Simulation summary

We ran DD-PBE0 on HSE06 geometries on a nitrogen-on-boron antisite neighboring a boron-site vacancy in h-BN in P6_3/mmc (experimental lattice parameters, q = 0, S = 1/2, approximately Cs symmetry) and found that its net spin on all the B atoms is 0.02 electrons and its net spin on all the N atoms is 0.99 electrons.